RPBE ΔSCF on r2SCAN+rVV10 geometries predicts that a surface Ti atom (bonded to 8 Si, and to N of the adsorbate; 0.1 Å above the adsorbate-free surface's top heavy atom; one of 2 alike) beside reacted TiCp(NMe2)3 (split into C6H18N3Ti (on Si and Ti) and C5H5 (on Ti)) on clean C54-TiSi$_{2}$(001) (at a coverage of 0.64/nm²) (remark: its lab check passed, but had no case like this; the thin slab distorts; the surface is metastable, as it has a lower form; other products may be lower) has a Ti 2p3/2 binding energy shift relative to the substrate peak of 0.68 eV. PBEsol ΔSCF on r2SCAN+rVV10 geometries predicts that a surface Ti atom (bonded to 5 O, and to N of the adsorbate; 1.5 Å below the adsorbate-free surface's top heavy atom; one of 2 alike) beside intact adsorbed Hf(NMe2)4 on TiO$_{2}$(001) (anatase, hydroxylated, terminal OH at 4.7 nm⁻²) (at a coverage of 0.78/nm²) (remark: its lab check passed, but had no case like this; the real surface's full reconstruction is left out; at best metastable, as a reacted form is lower; less sure, as electrons probably drifted into a level that the hole pulls down; less sure for a transition metal in a compound) has a Ti 2p3/2 binding energy shift relative to the substrate peak of -0.31 eV. PBEsol ΔSCF on r2SCAN+rVV10 geometries predicts that a surface Ti atom (bonded to 5 N, and to N of the adsorbate; 0.2 Å above the adsorbate-free surface's top heavy atom) beside the adsorbed product of the step Zr(NMe2)4 → Zr(NMe2)3* + NMe2* on bare TiN (100) substrate (at a coverage of 0.86/nm²) (remark: its lab check passed, but had no case like this; the program warned about the relaxation's electronic state; the product may have lower forms) has a Ti 2p3/2 binding energy shift relative to the substrate peak of 0.40 eV. HSE06 ΔSCF on r2SCAN+rVV10 geometries predicts that a Ti atom (bonded to 4 Cl, and to O of the surface) of intact adsorbed TiCl4 on fluorinated (001) surface of monoclinic HfO$_{2}$ with a bridging F coverage of 7.6 nm⁻² (at a coverage of 0.95/nm²) (remark: not checked against measurements; one of several forms of this termination; the surface is metastable, as it has a lower form; less sure, as electrons probably drifted into a level that the hole pulls down; less sure for a transition metal in a compound) has a ΔBE(Ti 2p3/2) vs. gas-phase TiCl$_{4}$ (reference Ti bonded to 4 Cl) of -0.83 eV. HSE06 ΔSCF on r2SCAN+rVV10 geometries gives a Ti atom (in Cl3Ti; bonded to 3 Cl, and to 2 N of the surface) of the adsorbed product of the step TiCl4 → TiCl3* + Cl* on bare AlN (10$\bar{1}$0) substrate (at a coverage of 1.08/nm²) (remark: not checked against measurements; the product may have lower forms; less sure, as electrons probably drifted into a level that the hole pulls down; less sure for a transition metal in a compound) a ΔBE(Ti 2p3/2) vs. gas-phase TiCl$_{4}$ (reference Ti bonded to 4 Cl) of -3.29 eV. HSE06 ΔSCF on r2SCAN+rVV10 geometries predicts that a Ti atom (in I3Ti; bonded to 3 I, and to 2 O of the surface) of reacted TiI4 (split into I3Ti (on O and Zr) and I (on Zr)) on clean ($\bar{1}$11)-oriented monoclinic ZrO$_{2}$ surface (at a coverage of 0.75/nm²) (remark: not checked against measurements; other products may be lower; less sure, as electrons probably drifted into a level that the hole pulls down; less sure for a transition metal in a compound) has a core-level Ti 2p3/2 binding-energy shift (relative to Ti bonded to 4 I in gaseous titanium tetraiodide) of -0.87 eV.